Simulation summary

cubic Laves phase NpNi₂ was studied in r2SCAN meta-GGA, where its net magnetization equals 0.00 μB/atom. Experimentally, it has a saturation moment per atom of 0.333 μB (cubic Laves phase (MgCu2 type), magnetization).